DFT results

1. gaseous Ti(NCO)(NMe2)3, name: tris(dimethylamido)(isocyanato)titanium: ωB97M-V//ωB97X-D3(BJ) energy change on structural relaxation of the cation after vertical ionization -0.82 eV
2. gaseous Co(NH2)(cod), name: amido(1,5-cyclooctadiene)cobalt: ωB97M-V//ωB97X-D3(BJ) energy change on structural relaxation of the cation after vertical ionization -0.74 eV
3. gaseous As(OH)(OiPr)2, name: hydroxydiisopropoxyarsine: ωB97M-V//ωB97X-D3(BJ) energy change on structural relaxation of the cation after vertical ionization -0.74 eV
4. gaseous WCl5(NMe3), name: pentachloro(trimethylamine)tungsten: ωB97M-V//ωB97X-D3(BJ) energy change on structural relaxation of the cation after vertical ionization -0.20 eV, E(anion//anion) − E(anion//neutral) -0.32 eV
5. gaseous Pt(CO)3(PMe3), name: tricarbonyl(trimethylphosphine)platinum: ωB97M-V//ωB97X-D3(BJ) energy change on structural relaxation of the cation after vertical ionization -0.66 eV
6. gaseous Cu(acac)(C2Me2), name: (acetylacetonato)(2-butyne)copper: ωB97M-V//ωB97X-D3(BJ) energy change on structural relaxation of the cation after vertical ionization -0.66 eV
7. gaseous Mg(tBu)2, name: bis(tert-butyl)magnesium: ωB97M-V//ωB97X-D3(BJ) energy change on structural relaxation of the cation after vertical ionization -0.43 eV